{"compound": "PdCuZnAl", "space_group": "P4mm", "method": "r2SCAN", "plasma frequency [eV]": 8.07, "rms Fermi velocity ⟨v_F²⟩^(1/2) [×10⁵ m/s]": 11.2, "ρλ [×10⁻¹⁶ Ω m²]": 8.59, "lowest plasma frequency ωp [eV]": 7.88, "ωp,max [eV]": 8.16, "best-axis ρλ [×10⁻¹⁶ Ω m²]": 8.40}
{"compound": "CaAu2P4", "space_group": "Fddd", "method": "r2SCAN", "plasma frequency [eV]": 0.32, "rms Fermi velocity ⟨v_F²⟩^(1/2) [×10⁵ m/s]": 2.10, "lowest plasma frequency ωp [eV]": 0.31, "ωp,max [eV]": 0.33, "best-axis ρλ [×10⁻¹⁶ Ω m²]": 979}
{"compound": "Sc2Cu4Zn5", "space_group": "Fmmm", "method": "r2SCAN", "plasma frequency [eV]": 3.34, "rms Fermi velocity ⟨v_F²⟩^(1/2) [×10⁵ m/s]": 4.37, "ρλ [×10⁻¹⁶ Ω m²]": 20.6, "lowest plasma frequency ωp [eV]": 3.03, "ωp,max [eV]": 3.61, "best-axis ρλ [×10⁻¹⁶ Ω m²]": 17.6}
{"compound": "ScPt5Al", "space_group": "P4/mmm", "method": "r2SCAN", "plasma frequency [eV]": 4.82, "rms Fermi velocity ⟨v_F²⟩^(1/2) [×10⁵ m/s]": 4.94, "ρλ [×10⁻¹⁶ Ω m²]": 12.0, "lowest plasma frequency ωp [eV]": 3.99, "ωp,max [eV]": 5.19, "best-axis ρλ [×10⁻¹⁶ Ω m²]": 11.2}
{"compound": "Pd₈AgBi₂", "space_group": "C2/m", "method": "r2SCAN", "plasma frequency [eV]": 3.38, "rms Fermi velocity ⟨v_F²⟩^(1/2) [×10⁵ m/s]": 4.35, "ρλ [×10⁻¹⁶ Ω m²]": 20.2, "lowest plasma frequency ωp [eV]": 3.00, "ωp,max [eV]": 3.66, "best-axis ρλ [×10⁻¹⁶ Ω m²]": 18.0}
{"compound": "La₂AuZnGe₂", "space_group": "Pmm2", "method": "r2SCAN", "plasma frequency [eV]": 2.59, "rms Fermi velocity ⟨v_F²⟩^(1/2) [×10⁵ m/s]": 3.42, "ρλ [×10⁻¹⁶ Ω m²]": 27.3, "lowest plasma frequency ωp [eV]": 2.28, "ωp,max [eV]": 2.81, "best-axis ρλ [×10⁻¹⁶ Ω m²]": 20.1}
{"compound": "Rh₂Ti₄S₉", "space_group": "P3̄c1", "method": "r2SCAN", "plasma frequency [eV]": 1.27, "rms Fermi velocity ⟨v_F²⟩^(1/2) [×10⁵ m/s]": 1.66, "ρλ [×10⁻¹⁶ Ω m²]": 54.2, "lowest plasma frequency ωp [eV]": 0.85, "ωp,max [eV]": 1.85, "best-axis ρλ [×10⁻¹⁶ Ω m²]": 27.3}
{"compound": "Ba₂SrCaAu", "space_group": "P4/mmm", "method": "r2SCAN", "plasma frequency [eV]": 2.53, "rms Fermi velocity ⟨v_F²⟩^(1/2) [×10⁵ m/s]": 4.32, "ρλ [×10⁻¹⁶ Ω m²]": 36.0, "lowest plasma frequency ωp [eV]": 2.37, "ωp,max [eV]": 2.61, "best-axis ρλ [×10⁻¹⁶ Ω m²]": 34.2}
{"compound": "Nb5ZnSb2", "space_group": "I4/mcm", "method": "r2SCAN", "plasma frequency [eV]": 2.55, "rms Fermi velocity ⟨v_F²⟩^(1/2) [×10⁵ m/s]": 2.59, "ρλ [×10⁻¹⁶ Ω m²]": 22.9, "lowest plasma frequency ωp [eV]": 2.35, "ωp,max [eV]": 2.91, "best-axis ρλ [×10⁻¹⁶ Ω m²]": 19.3}
{"compound": "V4InC3", "space_group": "P63/mmc", "method": "r2SCAN", "plasma frequency [eV]": 2.50, "rms Fermi velocity ⟨v_F²⟩^(1/2) [×10⁵ m/s]": 2.63, "ρλ [×10⁻¹⁶ Ω m²]": 22.9, "lowest plasma frequency ωp [eV]": 1.46, "ωp,max [eV]": 2.88, "best-axis ρλ [×10⁻¹⁶ Ω m²]": 17.7}
{"compound": "V6CrAl2", "space_group": "P-3m1", "method": "r2SCAN", "plasma frequency [eV]": 1.90, "rms Fermi velocity ⟨v_F²⟩^(1/2) [×10⁵ m/s]": 1.50, "ρλ [×10⁻¹⁶ Ω m²]": 21.9, "lowest plasma frequency ωp [eV]": 1.65, "ωp,max [eV]": 2.02, "best-axis ρλ [×10⁻¹⁶ Ω m²]": 19.6}
{"compound": "ZnGa₂Al₉", "space_group": "P4/mmm", "method": "r2SCAN", "plasma frequency [eV]": 10.89, "rms Fermi velocity ⟨v_F²⟩^(1/2) [×10⁵ m/s]": 14.4, "ρλ [×10⁻¹⁶ Ω m²]": 6.28, "lowest plasma frequency ωp [eV]": 10.60, "ωp,max [eV]": 11.04, "best-axis ρλ [×10⁻¹⁶ Ω m²]": 6.08}
{"compound": "CaNiAs₂", "space_group": "I4̄m2", "method": "r2SCAN", "plasma frequency [eV]": 4.97, "rms Fermi velocity ⟨v_F²⟩^(1/2) [×10⁵ m/s]": 6.06, "ρλ [×10⁻¹⁶ Ω m²]": 12.4, "lowest plasma frequency ωp [eV]": 4.54, "ωp,max [eV]": 5.74, "best-axis ρλ [×10⁻¹⁶ Ω m²]": 10.2}
{"compound": "FePt (iron platinum)", "space_group": "C2/m", "method": "r2SCAN", "plasma frequency [eV]": 5.90, "rms Fermi velocity ⟨v_F²⟩^(1/2) [×10⁵ m/s]": 5.31, "ρλ [×10⁻¹⁶ Ω m²]": 9.49, "lowest plasma frequency ωp [eV]": 5.11, "ωp,max [eV]": 6.85, "best-axis ρλ [×10⁻¹⁶ Ω m²]": 6.52}
{"compound": "CrMn₂Fe", "space_group": "P4/mmm", "method": "r2SCAN", "plasma frequency [eV]": 3.52, "rms Fermi velocity ⟨v_F²⟩^(1/2) [×10⁵ m/s]": 3.51, "ρλ [×10⁻¹⁶ Ω m²]": 14.7, "lowest plasma frequency ωp [eV]": 3.08, "ωp,max [eV]": 4.27, "best-axis ρλ [×10⁻¹⁶ Ω m²]": 10.7}
{"compound": "CaRh₂Al₂", "space_group": "P4/nmm", "method": "r2SCAN", "plasma frequency [eV]": 3.78, "rms Fermi velocity ⟨v_F²⟩^(1/2) [×10⁵ m/s]": 5.31, "ρλ [×10⁻¹⁶ Ω m²]": 19.1, "lowest plasma frequency ωp [eV]": 2.58, "ωp,max [eV]": 4.25, "best-axis ρλ [×10⁻¹⁶ Ω m²]": 15.3}
{"compound": "Sc₂AgGa₃", "space_group": "Fmmm", "method": "r2SCAN", "plasma frequency [eV]": 3.66, "rms Fermi velocity ⟨v_F²⟩^(1/2) [×10⁵ m/s]": 4.19, "ρλ [×10⁻¹⁶ Ω m²]": 17.0, "lowest plasma frequency ωp [eV]": 2.72, "ωp,max [eV]": 4.33, "best-axis ρλ [×10⁻¹⁶ Ω m²]": 12.7}
{"compound": "Hf₂ZnSi₂", "space_group": "C2/m", "method": "r2SCAN", "plasma frequency [eV]": 2.25, "rms Fermi velocity ⟨v_F²⟩^(1/2) [×10⁵ m/s]": 3.56, "ρλ [×10⁻¹⁶ Ω m²]": 41.0, "lowest plasma frequency ωp [eV]": 1.99, "ωp,max [eV]": 2.42, "best-axis ρλ [×10⁻¹⁶ Ω m²]": 37.9}
{"compound": "Sc₄GeSe₃", "space_group": "I4/mmm", "method": "r2SCAN", "plasma frequency [eV]": 4.16, "rms Fermi velocity ⟨v_F²⟩^(1/2) [×10⁵ m/s]": 5.74, "ρλ [×10⁻¹⁶ Ω m²]": 17.0, "lowest plasma frequency ωp [eV]": 3.50, "ωp,max [eV]": 4.45, "best-axis ρλ [×10⁻¹⁶ Ω m²]": 15.2}
{"compound": "Mg3Ag4Al", "space_group": "R-3m", "method": "r2SCAN", "plasma frequency [eV]": 7.70, "rms Fermi velocity ⟨v_F²⟩^(1/2) [×10⁵ m/s]": 13.1, "ρλ [×10⁻¹⁶ Ω m²]": 11.2, "lowest plasma frequency ωp [eV]": 7.31, "ωp,max [eV]": 7.88, "best-axis ρλ [×10⁻¹⁶ Ω m²]": 10.5}
{"compound": "CrMn₅Ru₂", "space_group": "C2", "method": "r2SCAN", "plasma frequency [eV]": 2.39, "rms Fermi velocity ⟨v_F²⟩^(1/2) [×10⁵ m/s]": 2.29, "ρλ [×10⁻¹⁶ Ω m²]": 21.9, "lowest plasma frequency ωp [eV]": 1.98, "ωp,max [eV]": 2.74, "best-axis ρλ [×10⁻¹⁶ Ω m²]": 17.1}
{"compound": "Sc2Hf3Zr", "space_group": "C2/c", "method": "r2SCAN", "plasma frequency [eV]": 2.53, "rms Fermi velocity ⟨v_F²⟩^(1/2) [×10⁵ m/s]": 2.11, "ρλ [×10⁻¹⁶ Ω m²]": 18.3, "lowest plasma frequency ωp [eV]": 2.32, "ωp,max [eV]": 2.71, "best-axis ρλ [×10⁻¹⁶ Ω m²]": 17.0}
{"compound": "Ta₆PtSb", "space_group": "Pm3̄", "method": "r2SCAN", "plasma frequency [eV]": 2.57, "rms Fermi velocity ⟨v_F²⟩^(1/2) [×10⁵ m/s]": 1.97, "ρλ [×10⁻¹⁶ Ω m²]": 17.1, "transport spin polarization [%]": -1}
{"compound": "ZrIn₂", "space_group": "Pnma", "method": "r2SCAN", "plasma frequency [eV]": 3.97, "rms Fermi velocity ⟨v_F²⟩^(1/2) [×10⁵ m/s]": 6.08, "ρλ [×10⁻¹⁶ Ω m²]": 20.9, "lowest plasma frequency ωp [eV]": 3.61, "ωp,max [eV]": 4.34, "best-axis ρλ [×10⁻¹⁶ Ω m²]": 15.3}